First-principles data

Q: What does EAM (force field) give for orthorhombic TiTaNi2Al4 (Pmm2, no. 25) (+0.75% shear, axes [001] and [010]) (remark: doubtful: it relaxed to a cell whose proportions differ from the given one's by over 8%)?
A: The strain energy per atom is 0.022 meV atom⁻¹ and the tangential stress is 0.048 GPa.

Task: estimate the PBE+D3(BJ) result for W2MoS3Se3 (Cm) (-0.75% biaxial strain in the (001) plane).
Answer: strain energy per atom 1.837 meV atom⁻¹ and mean in-plane stress σ_∥ (positive = tensile) -1.965 GPa

Q: What does PBEsol give for KNaMg2As2 (P4mm) (+3% biaxial strain in the (100) plane, other dimensions held)?
A: The strain energy per atom is 8.650 meV atom⁻¹ and the mean in-plane stress σ_∥ (positive = tensile) is 1.914 GPa.

Q: What does PBEsol give for monoclinic ScIn2GaN4 (Cm, no. 8) (-1.5% (001) biaxial strain, out-of-plane dimension fixed)?
A: The strain energy per atom is 7.071 meV atom⁻¹ and the mean in-plane stress σ_∥ (positive = tensile) is -5.289 GPa.

Task: estimate the PBEsol result for rhombohedral Ti4Co7Ge3Si3 (R3m, no. 160) (-2% equibiaxial strain in (0001)).
Answer: strain energy per atom 13.92 meV atom⁻¹ and mean in-plane stress σ_∥ (positive = tensile) -9.272 GPa

Task: estimate the PET-OMAD-S (machine-learned potential) result for BeCd3S2Se2 (P3m1) (+1% biaxial strain in the (11-20) plane).
Answer: strain energy per atom 1.327 meV atom⁻¹ and mean in-plane stress σ_∥ (positive = tensile) 0.921 GPa

Q: What does PBE give for rhombohedral InGa2AlO6 (R3, no. 146) (uniaxial strain ∥ [0001]: -1%)?
A: The strain energy per atom is 1.058 meV atom⁻¹ and the uniaxial stress (+ tensile, − compressive) is -2.627 GPa.

Q: What does GFN1-xTB (tight binding) give for monoclinic ordered MoS1.25Se0.75 (Pm, no. 6) (-1.6% equibiaxial strain in (001)) (remark: doubtful: it relaxed to a cell whose proportions differ from the given one's by over 8%)?
A: The strain energy per atom is 5.307 meV atom⁻¹ and the mean in-plane stress σ_∥ (positive = tensile) is -2.913 GPa.

Q: What does MACE-MPA-0 (machine-learned potential) give for orthorhombic MnCoNi6 (Pmm2, no. 25) (+2% strain along [010], no Poisson relaxation)?
A: The strain energy per atom is 4.064 meV atom⁻¹ and the uniaxial stress (+ tensile, − compressive) is 5.612 GPa.

Q: What does SevenNet-l3i5 (machine-learned potential) give for monoclinic Pt5NiGe2Si2 (Cm, no. 8) (-3% (001) biaxial strain, out-of-plane dimension fixed)?
A: The strain energy per atom is 37.38 meV atom⁻¹ and the mean in-plane stress σ_∥ (positive = tensile) is -14.23 GPa.

Q: What does GFN1-xTB (tight binding) give for zinc-blende aluminum arsenide (+2% equibiaxial strain in (111))?
A: The strain energy per atom is 6.686 meV atom⁻¹ and the mean in-plane stress σ_∥ (positive = tensile) is 2.388 GPa.

Q: What does PBEsol give for rhombohedral ordered Cs0.5K0.5Cl (R-3m, no. 166) (-0.5% equibiaxial strain in (0001))?
A: The strain energy per atom is 0.141 meV atom⁻¹ and the mean in-plane stress σ_∥ (positive = tensile) is -0.104 GPa.

Task: estimate the PET-OMat-S (machine-learned potential) result for trigonal MgCd3Cu2O6 (P3m1, no. 156) (+0.8% equibiaxial strain in (0001)).
Answer: strain energy per atom 0.647 meV atom⁻¹ and mean in-plane stress σ_∥ (positive = tensile) 0.921 GPa

Q: What does PET-OMat-S (machine-learned potential) give for trigonal TiWCN (P3m1, no. 156) (uniaxial strain ∥ [0001]: -2%)?
A: The strain energy per atom is 9.498 meV atom⁻¹ and the uniaxial stress (+ tensile, − compressive) is -14.92 GPa.

Task: estimate the MACE-MPA-0 (machine-learned potential) result for Cd4S2SeTe (P3m1) (+3.6% shear strain between [0001] and [1-100]).
Answer: strain energy per atom 1.432 meV atom⁻¹ and tangential stress 0.426 GPa

Q: What does r2SCAN+D3(BJ) give for Bi5Sb3Se12 (Pm) (+3.6% shear strain between [100] and [010])?
A: The strain energy per atom is 2.922 meV atom⁻¹ and the tangential stress is 0.922 GPa.